Computed values

## interstitial O in amorphous InGaZnO4 of low density (4.75 g/cm³), at a site where it rests at charge 0 as a peroxide ion, with O bonded to Ga at 1.91 Å, Zn at 2.03 Å, and O bonded to Ga at 1.89 Å, Zn at 2.20 Å
r2SCAN results
remark: a learned potential made the glass; not checked against measurements, and a related check on crystals missed; a single hole may be bound too weakly; one site in one model; a lower form of another sort isn't counted
correlation energy U: -0.40 eV